DFT results

formula, symmetry, case, method, result
Rb2SeBr4, I4/mmm, -, SevenNet-l3i5 (machine-learned potential), lowest zone-centre optic mode frequency (negative when imaginary) 24.52 1/cm
Ti2CuSn, P4/mmm, -, DFT-r2SCAN, lowest zone-centre optic mode frequency (negative when imaginary) 127.4 1/cm; phonon-limited in-plane resistivity ρab at 300 K 19.89 micro-ohm cm; 300 K lattice-scattering resistivity along c 40.53 micro-ohm cm; total EPC strength λ 0.369; electron mean free path (EMFP) at 300 K 4.423 nm
Ge4Sn, R3m, -, MACE-MPA-0 (machine-learned potential), lowest zone-centre optic mode frequency (negative when imaginary) 37.02 1/cm
Zr3SiSe, Cmcm, (001) in-plane biaxial strain of +1.6%, DFT-PBEsol, lowest zone-centre optic mode frequency (negative when imaginary) 77.12 1/cm